Calculated properties

[r2SCAN+rVV10 shifted to the HSE06 gap] SrEuH2I2 [No. 99]: ordinary refractive index at 589 nm = 2.07, index of refraction for c-polarized light (589 nm) = 2.06
[r2SCAN] CaNbO2N [No. 26]: number of 4d electrons per niobium atom in filled states = 2.7, mean energy of the filled niobium 4d states measured from the valence band edge = -3.74 eV, number of 2p electrons per oxygen atom in filled states = 5.0, mean energy of the filled oxygen 2p states measured from the valence band edge = -3.12 eV, number of 2p electrons per nitrogen atom in filled states = 4.2, mean energy of the filled nitrogen 2p states measured from the valence band edge = -1.90 eV
[r2SCAN] Sr2Ag4InGe3 [P-4m2]: orbital-resolved DOS at EF for Sr 4d (eV⁻¹ per Sr atom) = 0.39, orbital-resolved DOS at EF for Ag 4d (eV⁻¹ per Ag atom) = 0.093, orbital-resolved DOS at EF for In 5s (eV⁻¹ per In atom) = 0.084, orbital-resolved DOS at EF for In 5p (eV⁻¹ per In atom) = 0.44, orbital-resolved DOS at EF for Ge 4s (eV⁻¹ per Ge atom) = 0.035, orbital-resolved DOS at EF for Ge 4p (eV⁻¹ per Ge atom) = 0.65
[r2SCAN+rVV10] BaZnOTe [No. 186]: main component Vzz of the EFG tensor at Te = -13.2 ×10²¹ V/m², η of the EFG at Te = 0.00
[r2SCAN] Zr2Pd2GaSb [No. 122]: average volume per atom = 20.5 Å³ per atom
[r2SCAN] Sc2Rh5Ge [No. 55]: avg. Bader charge (Sc) = 1.59 e, avg. Bader charge (Rh) = -0.67 e, avg. Bader charge (Ge) = 0.18 e
[r2SCAN] Ag4ZnIn2 [No. 12]: density of states at the Fermi level = 0.27 per eV per atom
[r2SCAN+rVV10] CsK2Ag3Bi2 [No. 166]: average electron effective mass = 0.26 m0
[r2SCAN+rVV10] Y2Se3 [No. 11]: average electron effective mass = 0.79 m0
[r2SCAN] Ta4GeC2N [No. 187]: average volume per atom = 12.6 Å³ per atom
[r2SCAN+U+rVV10 shifted to the HSE06 gap] CaMnI4 [No. 12]: direct absorption onset at α = 1 μm⁻¹ = 4.17 eV, calculated absorption edge offset above Eg = 0.41 eV, direct absorption onset at α = 10 μm⁻¹ = 4.62 eV, direct absorption coefficient at 589 nm = 0.00 per μm, photovoltaic efficiency limit of a 0.5 μm film from direct optical transitions = 0.0 %
[r2SCAN+rVV10] (NH4)2S2O8 [No. 14]: avg. Bader charge (N) = -1.15 e, avg. Bader charge (H) = 0.51 e, avg. Bader charge (S) = 3.96 e, avg. Bader charge (O) = -1.21 e